DFT results

Compound & Space group & System & Theory & Remark & Work function [eV] & experiment \\
\hline
Hf₄MnFe₃ & P4/mmm, No. 123 & (1 1 0)-oriented surface, 8.8 Å slab & DFT (PBEsol) & - & 4.38 & - \\
La2InGa & P4/mmm & (110) surface, 10.7 Å film & r2SCAN+rVV10+SOC & - & 2.95 & - \\
ScAuAg & - & (100) surface slab, t ≈ 9 Å, outermost Ag atoms replaced with Zn & HISS+SOC & - & 3.68 & - \\
Mo₃Ru₅ & P-6m2, No. 187 & (11-20)-oriented surface, 4.1 Å slab & HISS & - & 3.93 & - \\
CaAg₃In & I4mm, No. 107 & (1 0 0)-oriented surface, 10.3 Å slab & HISS+SOC & - & 3.64 & - \\
Ti3NbFe2 & P4/mmm & (110) surface, 6.2 Å film & DFT (r2SCAN) & - & 4.24 & - \\
CrRu₂ & Pnma, No. 62 & (0 1 0)-oriented surface, 8.0 Å slab & DFT (r2SCAN) & doubtful: a missing or small moment may come from starting with too little spin, or none & 4.88 & - \\
Mg₄Ag₅Bi & P4/mmm, No. 123 & (1 1 0)-oriented surface, 9.5 Å slab & DFT-LDA & - & 3.86 & - \\
NbSn₂S₆ & C2/m, No. 12 & freestanding sheet, 2 layers thick & HISS & doubtful & 5.89 & - \\
Ta5W4Ru & P4/mmm & (110) surface, 6.8 Å film & hybrid DFT (HSE06) & - & 4.91 & - \\
SrMgAuAg & R3m, No. 160 & (11-20)-oriented surface, 14.0 Å slab & DFT (r2SCAN) & - & 3.43 & - \\
Ta₂WTiC₄ & I-4m2, No. 119 & (1 0 0)-oriented surface, 8.8 Å slab & DFT (PBEsol) & - & 3.81 & - \\
Ba₄Mg₅Y & P4/mmm, No. 123 & (1 1 0)-oriented surface, 8.7 Å slab & DFT (r2SCAN) & - & 2.66 & - \\
LaFe₂Si & R-3m, No. 166 & (11-20)-oriented surface, 4.0 Å slab & optPBE-vdW & - & 3.78 & - \\
ZrTa₅Mo₆ & Immm, No. 71 & (0 0 1)-oriented surface, 13.6 Å slab & DFT (PBEsol) & - & 4.76 & - \\
Ti₆GeSi₂ & P-62m, No. 189 & (10-10)-oriented surface, 17.8 Å slab & DFT (PBEsol) & - & 4.03 & - \\
MnZn₂N₃ & Cmc2₁, No. 36 & (1 0 0)-oriented surface, 14.1 Å slab & WC & not the ground state & 3.97 & - \\
Fe₅Pt₅Pd₂ & C2/m, No. 12 & (1 0 0)-oriented surface, 6.0 Å slab & DFT (PBEsol) & - & 4.85 & - \\
Cs₂IrClBr₅ & I4mm, No. 107 & (1 0 0)-oriented surface, 3.7 Å slab & DFT (PBEsol) & - & 5.69 & - \\
CuCoS₂ & - & (11-20) surface slab, thickness t ≈ 12 Å (ordered-cell indices), Ni substitution at the outermost Co sites & DFT-LDA & - & 5.40 & - \\
YNi₂In & P6₃/mmc, No. 194 & (10-10)-oriented surface, 7.5 Å slab & DFT-LDA & - & 3.78 & - \\
hexagonal close-packed Ba & - & (0001)-oriented surface, 7.1 Å slab & MS-PBEl & - & 2.19 & Ba (phase not stated): work function 2.52 eV (average over faces, photoelectric) \\
Y₃Cu₂Zn₄ & C2/m, No. 12 & (0 0 1)-oriented surface, 7.6 Å slab & DFT (r2SCAN) & - & 3.67 & - \\
Fe4Co3PtNi2 & P4mm & (110) surface, 4.0 Å film & hybrid DFT (HSE06) & - & 4.70 & - \\
Sc₄ZrNi₅ & P4/mmm, No. 123 & (1 1 0)-oriented surface, 8.8 Å slab & DFT (PBEsol) & - & 3.55 & - \\
Y₂Al₃Si₂ & C2/m, No. 12 & (0 0 1)-oriented surface, 19.3 Å slab & mBEEF & - & 3.85 & - \\
Ti₅TaN₆ & C2/m, No. 12 & (0 1 0)-oriented surface, 4.5 Å slab & hybrid DFT (HSE06) & - & 2.96 & - \\
RhGaSe3 & - & Zn substituting for Ga in a sheet, 1 in 4 & r2SCAN+D3(BJ) & doubtful & 5.74 & - \\
TiCoPtGa & - & (100) surface slab, t ≈ 10 Å, outermost Ga atoms replaced with Pb & DFT (PBEsol) & - & 4.26 & - \\
Hf₃RhPd₂Al₃ & - & (10-10) surface slab, ca. 12 Å thick, in the ordered crystal's own setting & hybrid DFT (HSE06) & - & 3.97 & - \\
SrAu₄ZnIn & - & (100) surface slab, t ≈ 7 Å, outermost Au atoms replaced with Cu & GAM & - & 3.82 & - \\
CrGe2 & Pnma & (001) surface, 4.1 Å film & DFT (PBEsol) & - & 4.40 & - \\